Calculated properties

LDA on r2SCAN+rVV10 geometries run on unsupported (111) nanosheet comprising 5 cationic layers of orthorhombic Pca21-ZrO₂, without surface passivation, polar axis along [001] (remark: not checked against measurements) finished: parent bulk phase energy with the monoclinic (P21/c) bulk set to zero = 40.1 meV per cation, E_vac(P+ face) − E_vac(P− face) = -1.32 eV
LDA on r2SCAN+rVV10 geometries run on unsupported (001) nanosheet comprising 6 cationic layers of t-HfO₂ (P42/nmc), 3.6 × 3.6 × 5.2 Å cell setting, surface peroxide formed by adding 2 O per face per 25 Å² cell (remark: not checked against measurements) finished: parent bulk phase energy with the monoclinic (P21/c) bulk set to zero = 114.6 meV per cation
r2SCAN on r2SCAN+rVV10 geometries run on a free-standing (110) film of 8 cation layers cut from tetragonal (P42/nmc) Hf0.5Zr0.5O2, indexed on a 3.6 × 3.6 × 5.2 Å cell, Hf and Zr in alternate planes, with 2 × (O replaced by 2 F) on each face per 26 Å² cell (remark: not checked against measurements) finished: parent bulk phase energy with the monoclinic (P21/c) bulk set to zero = 114.1 meV per cation